Computed values

1. tetragonal Ba2TiTaO6 (space group P4/mmm), -1% biaxial strain parallel to (110): DFT (PBEsol) strain perpendicular to the (110) plane 0.659 %
2. tetragonal ordered Ta0.5Nb0.5C (space group P4/mmm), +0.75% biaxial strain parallel to (110): DFT (PBEsol) strain perpendicular to the (110) plane -0.240 %
3. tetragonal AgInI2 (space group I4/mcm), +2% biaxial strain parallel to (110): r2SCAN meta-GGA strain perpendicular to the (110) plane -1.631 %
4. tetragonal MnFePtNi (space group P4mm), -1.6% biaxial strain parallel to (110): DFT (PBEsol) strain perpendicular to the (110) plane 1.776 %
5. Ruddlesden-Popper Sr3Fe2O6 (space group I4/mmm), -1.2% biaxial strain parallel to (110): DFT (PBE) strain perpendicular to the (110) plane 0.596 %
6. tetragonal Ni2PCl (space group P-4m2), +0.8% biaxial strain parallel to (110): DFT (PBE) strain perpendicular to the (110) plane -1.372 %
7. Co2PtPd (space group P4mm), -3.6% biaxial strain in the (110) plane: DFT (PBE) strain perpendicular to the (110) plane 3.984 %
8. Mg2CdZnO4 (space group P4/mmm), +1% biaxial strain in the (110) plane: DFT (PBEsol) strain perpendicular to the (110) plane -0.732 %
9. tetragonal ordered Hg0.5Zn0.5Te (space group P-4m2), -1.5% biaxial strain parallel to (110): DFT (PBE) strain perpendicular to the (110) plane 1.852 %
10. tetragonal TiTaRu2 (space group P4/mmm), -1% biaxial strain parallel to (110): DFT (PBEsol) strain perpendicular to the (110) plane 1.102 %
11. Na3Cl2Br (space group I4/mmm), +1% biaxial strain in the (110) plane: DFT (PBEsol) strain perpendicular to the (110) plane -0.418 %
12. tetragonal ThSb2 (space group P4/nmm), +0.75% biaxial strain parallel to (110): DFT (PBEsol) strain perpendicular to the (110) plane -0.380 %
13. tetragonal LaEuP2O8 (space group I-4m2), -2% biaxial strain parallel to (110): DFT (PBEsol) strain perpendicular to the (110) plane 3.042 %
14. tetragonal BaTiO3, +2% biaxial strain parallel to (110): DFT (PBE) strain perpendicular to the (110) plane -0.909 %
15. Pt2NiCu9 (space group P4/mmm), -2% biaxial strain in the (110) plane: DFT-LDA strain perpendicular to the (110) plane 2.249 %
16. SrTiO3 (space group P4/mbm), -0.8% biaxial strain in the (110) plane: DFT (PBEsol) strain perpendicular to the (110) plane 0.489 %
17. HfZr2TiO8 (space group I-42m), -1% biaxial strain in the (110) plane: DFT (PBEsol) strain perpendicular to the (110) plane 1.377 %
18. tetragonal MoGeSi (space group I4mm), +2.4% biaxial strain parallel to (110): DFT (PBEsol) strain perpendicular to the (110) plane -0.848 %
19. Bi2O2Se (space group I4/mmm), +0.8% biaxial strain in the (110) plane: DFT (PBEsol) strain perpendicular to the (110) plane -0.448 %
20. YInF6 (space group P4/mmm), -0.75% biaxial strain in the (110) plane: r2SCAN meta-GGA strain perpendicular to the (110) plane 0.686 %
21. zircon-type GdVO4, -2% biaxial strain parallel to (110): DFT (PBE) strain perpendicular to the (110) plane 2.698 %
22. tetragonal Sr3Ru2SnO9 (space group P4/mmm), +1% biaxial strain parallel to (110): DFT (PBE) strain perpendicular to the (110) plane -0.736 %
23. tetragonal ordered Ba0.5Sr0.5HfO3 (space group I-42m), +2% biaxial strain parallel to (110): DFT (PBE) strain perpendicular to the (110) plane -1.015 %
24. tetragonal ScSi2TaO8 (space group I-4m2), +1.5% biaxial strain parallel to (110): DFT (PBEsol) strain perpendicular to the (110) plane -1.721 %
25. tetragonal ordered HfSn0.5Si0.5O4 (space group I-4m2), -3% biaxial strain parallel to (110): r2SCAN meta-GGA strain perpendicular to the (110) plane 3.657 %
26. tetragonal NaNbO3 (space group P4/mbm), -1% biaxial strain parallel to (110): DFT (PBE) strain perpendicular to the (110) plane 0.138 %
27. tetragonal ordered Hf0.75Zr0.25O2 (space group P-4m2), +2% biaxial strain parallel to (110): DFT (PBE) strain perpendicular to the (110) plane -0.796 %
28. tetragonal CsScBr2Cl (space group P4/mmm), +1.5% biaxial strain parallel to (110): DFT (PBEsol) strain perpendicular to the (110) plane -1.256 %
29. anti-Ruddlesden-Popper Ca4P2O, +2.25% biaxial strain parallel to (110): DFT-LDA strain perpendicular to the (110) plane -1.328 %
30. BaLiTeF (space group P4/nmm), -1.6% biaxial strain in the (110) plane: DFT (PBEsol) strain perpendicular to the (110) plane 1.359 %
31. tetragonal PbTiO3 (space group P4mm), -0.5% biaxial strain parallel to (110): DFT (PBEsol) strain perpendicular to the (110) plane 0.271 %
32. white tin (Sn), +1% biaxial strain parallel to (110): DFT (PBEsol) strain perpendicular to the (110) plane -0.759 %